Computed values

When a Cr atom (in C5CrO5; bonded to 5 C and O, and to 2 Al of the surface) of reacted Cr(CO)6 (split into C5CrO5 (on Al and Ru) and CO (on Al and Ru)) on clean (110)-oriented RuAl surface (coverage 1.00 × 10¹⁴ cm⁻²) is calculated with r2SCAN ΔSCF on r2SCAN+rVV10 geometries (remark: not checked against measurements; other products may be lower; less sure for a transition metal in a compound), the chromium 2p3/2 core-electron binding energy shift (ΔCEBE) from Cr bonded to 6 C in gaseous Cr(CO)<sub>6</sub>, after addition of the work function of the surface without adsorbate is -3.13 eV, the Cr 2p3/2 binding-energy shift excluding final-state relaxation, with the pre-adsorption surface work function added (reference: Cr bonded to 6 C in gas-phase Cr(CO)<sub>6</sub>) is -0.29 eV and the core-hole screening part of ΔE<sub>B</sub>(Cr 2p3/2) relative to Cr coordinated by 6 C in Cr(CO)<sub>6</sub>(g), with the adsorbate-free work function Φ added is -2.84 eV.